DFT results

Formula	Symmetry	Case	Functional	Remark	Result
MgCd2S3	P3m1	-1% biaxial strain in the (0001) plane	hybrid DFT (HSE06)	-	calculated E_gap 2.54 eV
Ru6ZnGaSn4	P6/mmm	-	MACE-MPA-0 (machine-learned potential)	-	compression modulus 133 GPa
RuIr3	Pmmm	-	HISS	-	calculated E_gap 0.00 eV
SrCa3O4	Pm-3m	-	r²SCAN+D4	-	average electronic part of the relative permittivity 3.531; zero-frequency electronic refractive index (directional average) 1.879; double refraction (ne − no) 0.000
Cd3In3P3Se2S	Cm	-	HISS	-	maximum zone-centre phonon frequency ω_max of the modelled cell 359.2 cm⁻¹; mixing energy relative to CdInPS and CdInPSe in the R3m structure 0.071 meV per atom
Mg3Cu2Se5	R-3m, No. 166	-	MACE-MPA-0 (machine-learned potential)	-	shear modulus (VRH average) 17.10 GPa; Hill Young's modulus EH 47.26 GPa; elastic tensor component C11 95.19 GPa; elastic tensor component C12 59.57 GPa; elastic tensor component C13 48.13 GPa; elastic tensor component C33 100.8 GPa
diniobium carbide (Nb2C)	P-3m1, No. 164	-	optB88-vdW	without LO-TO splitting	highest-frequency Γ mode without LO–TO splitting 606 cm⁻¹
ordered Al0.25Ga0.75P	P3m1, No. 156	+5.4% shear strain between [0001] and [1-100]	DFT (LDA)	-	energy relative to the unstrained structure 7.350 meV per atom; tangential stress 2.162 GPa
Ga2NSb	Pmc2_1, No. 26	at 2 GPa	hybrid DFT (HSE06)	-	calculated E_gap 0.00 eV
Ti3VCN3	Pmm2	-	DFT (r2SCAN)	-	total EPC strength λ 0.933; 300 K electron mean free path 2.216 nm
CdAu5Al	P4/mmm, No. 123	-	DFT-PBEsol	-	mean atomic volume 17.7 Å3/atom
Ti6Nb3NiPd2	Cmmm, No. 65	-	DFT-PBEsol	doubtful: it relaxed to a cell whose proportions differ from the given one's by over 8%	longitudinal sound speed in the polycrystalline material 5.577 km s⁻¹; isotropic aggregate VS 2.723 km s⁻¹; ΘD (elastic) 364.2 K